Calculated properties

At the transition-state theory with Eckart tunneling on ωB97M-V//ωB97X-D3(BJ) level, the gas-phase ligand exchange SiH3N(CH3)2 + SiH(CH3)3 → SiH4 + Si(CH3)3(N(CH3)2) (remark: not checked against measurements) shows a log10 P_rxn (per collision, T = 100 °C, high-pressure limit) of -23.0, a log10 P_rxn (per collision, T = 200 °C, high-pressure limit) of -19.5, a log10 P_rxn (per collision, T = 300 °C, high-pressure limit) of -17.3 and a log10 P_rxn (per collision, T = 400 °C, high-pressure limit) of -15.7.
At the transition-state theory with Eckart tunneling on ωB97M-V//ωB97X-D3(BJ) level, the gas-phase abstraction Ru(CH3)Cp(CO)2 + O → Ru(CH2)Cp(CO)2 + OH (remark: not checked against measurements; one step's saddle wasn't found in DFT) shows a log10 P_rxn (per collision, T = 100 °C, high-pressure limit) of -2.4, a log10 P_rxn (per collision, T = 200 °C, high-pressure limit) of -2.6, a log10 P_rxn (per collision, T = 300 °C, high-pressure limit) of -2.6 and a log10 P_rxn (per collision, T = 400 °C, high-pressure limit) of -2.7.
According to transition-state theory with Eckart tunneling on ωB97M-V//ωB97X-D3(BJ), the gas-phase ligand exchange TiF4 + GeH4 → TiHF3 + GeH3F (remark: not checked against measurements) has a log10 P_rxn (per collision, T = 100 °C, high-pressure limit) of -22.4, a log10 P_rxn (per collision, T = 200 °C, high-pressure limit) of -18.3, a log10 P_rxn (per collision, T = 300 °C, high-pressure limit) of -15.6 and a log10 P_rxn (per collision, T = 400 °C, high-pressure limit) of -13.7.
At the transition-state theory with Eckart tunneling on ωB97M-V//ωB97X-D3(BJ) level, the gas-phase ligand exchange SiH2ClCH3 + Al(CH3)3 → SiH2(CH3)2 + Al(CH3)2Cl (remark: not checked against measurements) shows a log10 P_rxn (per collision, T = 100 °C, high-pressure limit) of -16.8, a log10 P_rxn (per collision, T = 200 °C, high-pressure limit) of -14.5, a log10 P_rxn (per collision, T = 300 °C, high-pressure limit) of -13.0 and a log10 P_rxn (per collision, T = 400 °C, high-pressure limit) of -11.9.
According to transition-state theory with Eckart tunneling on ωB97M-V//ωB97X-D3(BJ), the gas-phase protolysis MoHCp(CO)3 + HCl → MoCpCl(CO)3 + H2 (remark: this method missed its lab check on rates) has a log10 P_rxn (per collision, T = 100 °C, high-pressure limit) of -23.6, a log10 P_rxn (per collision, T = 200 °C, high-pressure limit) of -19.4, a log10 P_rxn (per collision, T = 300 °C, high-pressure limit) of -16.6 and a log10 P_rxn (per collision, T = 400 °C, high-pressure limit) of -14.6.
According to transition-state theory with Eckart tunneling on ωB97M-V//ωB97X-D3(BJ), the gas-phase ligand-exchange reaction HfH3(CH3O) + AlH3 → HfH4 + AlH2(CH3O) (remark: not checked against measurements; in ωB97M-V at 300 °C it's limited by the products' separation, so only an upper bound; overstated, as the saddle lies below the reactants; the pair may be trapped as a complex) has a log10 P_rxn (per collision, T = 100 °C, high-pressure limit) of -12.0, a log10 P_rxn (per collision, T = 200 °C, high-pressure limit) of -9.5, a log10 P_rxn (per collision, T = 300 °C, high-pressure limit) of -7.8 and a log10 P_rxn (per collision, T = 400 °C, high-pressure limit) of -6.6.
At the transition-state theory with Eckart tunneling on ωB97M-V//ωB97X-D3(BJ) level, Al(CH3)(OH)2 + H2O → Al(OH)3 + CH4 (gas-phase protonolysis) (remark: this method missed its lab check on rates) shows a log10 P_rxn (per collision, T = 100 °C, high-pressure limit) of -4.6, a log10 P_rxn (per collision, T = 200 °C, high-pressure limit) of -4.6, a log10 P_rxn (per collision, T = 300 °C, high-pressure limit) of -4.5 and a log10 P_rxn (per collision, T = 400 °C, high-pressure limit) of -4.4.
At the transition-state theory with Eckart tunneling on ωB97M-V//ωB97X-D3(BJ) level, gas-phase protolytic ligand exchange between RhF6 and HN(CH3)2 forming Rh(N(CH3)2)F5 and HF (remark: this method missed its lab check on rates; in ωB97M-V at 300 °C it's limited by collisions, so only an upper bound; needs a change of spin, so may be far slower; overstated, as the saddle lies below the reactants) shows a high-pressure-limit log10 reaction probability per collision at 100 °C on the quartet surface of 0.0, a high-pressure-limit log10 reaction probability per collision at 200 °C on the quartet surface of 0.0, a high-pressure-limit log10 reaction probability per collision at 300 °C on the quartet surface of 0.0 and a high-pressure-limit log10 reaction probability per collision at 400 °C on the quartet surface of 0.0.
According to transition-state theory with Eckart tunneling on ωB97M-V//ωB97X-D3(BJ), the gas-phase ligand-exchange reaction Al(CH3)2Cl + SiCl(CH3)3 → Al(CH3)Cl2 + Si(CH3)4 (remark: not checked against measurements) has a log10 P_rxn (per collision, T = 100 °C, high-pressure limit) of -18.1, a log10 P_rxn (per collision, T = 200 °C, high-pressure limit) of -15.6, a log10 P_rxn (per collision, T = 300 °C, high-pressure limit) of -14.0 and a log10 P_rxn (per collision, T = 400 °C, high-pressure limit) of -12.8.
According to transition-state theory with Eckart tunneling on ωB97M-V//ωB97X-D3(BJ), SiHClI2 + HCl → SiCl2I2 + H2 (gas-phase protonolysis) (remark: this method missed its lab check on rates) has a log10 P_rxn (per collision, T = 100 °C, high-pressure limit) of -28.6, a log10 P_rxn (per collision, T = 200 °C, high-pressure limit) of -23.5, a log10 P_rxn (per collision, T = 300 °C, high-pressure limit) of -20.1 and a log10 P_rxn (per collision, T = 400 °C, high-pressure limit) of -17.7.
According to transition-state theory with Eckart tunneling on ωB97M-V//ωB97X-D3(BJ), the gas-phase protolysis BHCl2 + H2 → BH2Cl + HCl (remark: this method missed its lab check on rates) has a log10 P_rxn (per collision, T = 100 °C, high-pressure limit) of -23.1, a log10 P_rxn (per collision, T = 200 °C, high-pressure limit) of -18.8, a log10 P_rxn (per collision, T = 300 °C, high-pressure limit) of -16.1 and a log10 P_rxn (per collision, T = 400 °C, high-pressure limit) of -14.2.
According to transition-state theory with Eckart tunneling on ωB97M-V//ωB97X-D3(BJ), Al(CH3)2Cl + H2O2 → Al(CH3)(OOH)Cl + CH4 (gas-phase protonolysis) (remark: this method missed its lab check on rates) has a log10 P_rxn (per collision, T = 100 °C, high-pressure limit) of -5.0, a log10 P_rxn (per collision, T = 200 °C, high-pressure limit) of -5.0, a log10 P_rxn (per collision, T = 300 °C, high-pressure limit) of -5.0 and a log10 P_rxn (per collision, T = 400 °C, high-pressure limit) of -4.9.
At the transition-state theory with Eckart tunneling on ωB97M-V//ωB97X-D3(BJ) level, the gas-phase reaction Si(CH3)3(NHSi(CH3)3) + Si(NH2)(OSiH3)3 → Si(CH3)3(NH2) + Si(CH3)3(NHSi(OSiH3)3) (second reactant: a molecular model of an amino group on oxide; surface modeled: silicon oxynitride) (remark: not checked against measurements) shows a log10 P_rxn (per collision, T = 100 °C, high-pressure limit) of -24.6, a log10 P_rxn (per collision, T = 200 °C, high-pressure limit) of -21.7, a log10 P_rxn (per collision, T = 300 °C, high-pressure limit) of -19.7 and a log10 P_rxn (per collision, T = 400 °C, high-pressure limit) of -18.3.
At the transition-state theory with Eckart tunneling on ωB97M-V//ωB97X-D3(BJ) level, gas-phase protolytic ligand exchange between HfCl4 and (CH3)2NNH2 forming Hf(CH3N(CH3)NH)Cl3 and HCl (remark: this method missed its lab check on rates) shows a log10 P_rxn (per collision, T = 100 °C, high-pressure limit) of -7.0, a log10 P_rxn (per collision, T = 200 °C, high-pressure limit) of -6.7, a log10 P_rxn (per collision, T = 300 °C, high-pressure limit) of -6.5 and a log10 P_rxn (per collision, T = 400 °C, high-pressure limit) of -6.3.
According to transition-state theory with Eckart tunneling on ωB97M-V//ωB97X-D3(BJ), the gas-phase protolysis Pt(CH3)2(cod) + CH3SH → Pt(CH3S)(CH3)(cod) + CH4 (cod: 1,5-cyclooctadiene) (remark: this method missed its lab check on rates) has a log10 P_rxn (per collision, T = 100 °C, high-pressure limit) of -20.5, a log10 P_rxn (per collision, T = 200 °C, high-pressure limit) of -17.6, a log10 P_rxn (per collision, T = 300 °C, high-pressure limit) of -15.5 and a log10 P_rxn (per collision, T = 400 °C, high-pressure limit) of -14.1.
At the transition-state theory with Eckart tunneling on ωB97M-V//ωB97X-D3(BJ) level, AlFI2 + HI → AlI3 + HF (gas-phase protonolysis) (remark: this method missed its lab check on rates) shows a log10 P_rxn (per collision, T = 100 °C, high-pressure limit) of -5.9, a log10 P_rxn (per collision, T = 200 °C, high-pressure limit) of -5.3, a log10 P_rxn (per collision, T = 300 °C, high-pressure limit) of -5.1 and a log10 P_rxn (per collision, T = 400 °C, high-pressure limit) of -4.9.
According to transition-state theory with Eckart tunneling on ωB97M-V//ωB97X-D3(BJ), the gas-phase reaction Hf(CH3O)(MeCp)2(CH3) + Si(NH2)4 → Hf(CH3O)(MeCp)(CH3)(NH2) + Si(NH2)3(cyclo[C(CH3)CHCHCHCH]) (second reactant: a molecular model of an amino group; surface modeled: silicon nitride) (remark: not checked against measurements; another of the model's groups binds in the highest saddle, which may lie too low) has a log10 P_rxn (per collision, T = 100 °C, high-pressure limit) of -24.8, a log10 P_rxn (per collision, T = 200 °C, high-pressure limit) of -21.2, a log10 P_rxn (per collision, T = 300 °C, high-pressure limit) of -18.9 and a log10 P_rxn (per collision, T = 400 °C, high-pressure limit) of -17.2.
According to transition-state theory with Eckart tunneling on ωB97M-V//ωB97X-D3(BJ), the gas-phase protolysis Al(CH3)3 + CH3CH2OH → Al(CH3CH2O)(CH3)2 + CH4 (remark: this method missed its lab check on rates; overstated, as the saddle lies below the reactants) has a log10 P_rxn (per collision, T = 100 °C, high-pressure limit) of -2.8, a log10 P_rxn (per collision, T = 200 °C, high-pressure limit) of -3.3, a log10 P_rxn (per collision, T = 300 °C, high-pressure limit) of -3.6 and a log10 P_rxn (per collision, T = 400 °C, high-pressure limit) of -3.8.
At the transition-state theory with Eckart tunneling on ωB97M-V//ωB97X-D3(BJ) level, the gas-phase abstraction RuF5 + CH3 → RuF4 + CH3F (remark: not checked against measurements; overstated, as the saddle lies below the reactants) shows a log10 P_rxn (per collision, T = 100 °C, high-pressure limit) of -0.1, a log10 P_rxn (per collision, T = 200 °C, high-pressure limit) of -0.5, a log10 P_rxn (per collision, T = 300 °C, high-pressure limit) of -1.0 and a log10 P_rxn (per collision, T = 400 °C, high-pressure limit) of -1.4.
At the transition-state theory with Eckart tunneling on ωB97M-V//ωB97X-D3(BJ) level, Hf(OH)Cl3 + H2O → Hf(OH)2Cl2 + HCl (gas-phase protonolysis) (remark: this method missed its lab check on rates) shows a log10 P_rxn (per collision, T = 100 °C, high-pressure limit) of -6.3, a log10 P_rxn (per collision, T = 200 °C, high-pressure limit) of -5.7, a log10 P_rxn (per collision, T = 300 °C, high-pressure limit) of -5.3 and a log10 P_rxn (per collision, T = 400 °C, high-pressure limit) of -5.0.
According to transition-state theory with Eckart tunneling on ωB97M-V//ωB97X-D3(BJ), the gas-phase protolysis Ti(CH3)Cl3 + HI → TiCl3I + CH4 (remark: this method missed its lab check on rates) has a log10 P_rxn (per collision, T = 100 °C, high-pressure limit) of -14.6, a log10 P_rxn (per collision, T = 200 °C, high-pressure limit) of -12.4, a log10 P_rxn (per collision, T = 300 °C, high-pressure limit) of -11.0 and a log10 P_rxn (per collision, T = 400 °C, high-pressure limit) of -10.0.
At the transition-state theory with Eckart tunneling on ωB97M-V//ωB97X-D3(BJ) level, the abstraction Ti(CH3)Cl3(g) + CH3(g) → Ti(CH3)Cl2(g) + CH3Cl(g) (remark: not checked against measurements) shows a log10 P_rxn (per collision, T = 100 °C, high-pressure limit) of -12.1, a log10 P_rxn (per collision, T = 200 °C, high-pressure limit) of -10.3, a log10 P_rxn (per collision, T = 300 °C, high-pressure limit) of -9.1 and a log10 P_rxn (per collision, T = 400 °C, high-pressure limit) of -8.2.
At the transition-state theory with Eckart tunneling on ωB97M-V//ωB97X-D3(BJ) level, the gas-phase abstraction Ni(acac)2 + NH2 → Ni(CH3C(O)CHC(CH2)O)(acac) + NH3 (acac: acetylacetonate) (remark: not checked against measurements; a ground state's spin is unsure) shows a log10 P_rxn (per collision, T = 100 °C, high-pressure limit) of -8.0, a log10 P_rxn (per collision, T = 200 °C, high-pressure limit) of -7.4, a log10 P_rxn (per collision, T = 300 °C, high-pressure limit) of -7.0 and a log10 P_rxn (per collision, T = 400 °C, high-pressure limit) of -6.7.
According to transition-state theory with Eckart tunneling on ωB97M-V//ωB97X-D3(BJ), the gas-phase abstraction Ru(MeCp)2 + O → Ru(cyclo[C(CH2)CHCHCHCH])(MeCp) + OH (remark: not checked against measurements; a lower saddle may exist) has a log10 P_rxn (per collision, T = 100 °C, high-pressure limit) of -3.6, a log10 P_rxn (per collision, T = 200 °C, high-pressure limit) of -3.4, a log10 P_rxn (per collision, T = 300 °C, high-pressure limit) of -3.3 and a log10 P_rxn (per collision, T = 400 °C, high-pressure limit) of -3.2.